First-principles data

I2Li4O (I4/mmm), two-dimensional structure, 2-layer
functional: r²SCAN+rVV10
ionization potential: 6.3 eV

WZ indium phosphide, (10-10)-oriented surface, 7.3 Å thin film
functional: PBE
ionization potential: 5.2 eV
measured: InP (F-43m): ionisation energy 5.7 eV (photoemission threshold)